Simulation summary

We ran LDA on InMn2WB4 (space group #47) and found that its magnetic moment is 0.18 μB/atom.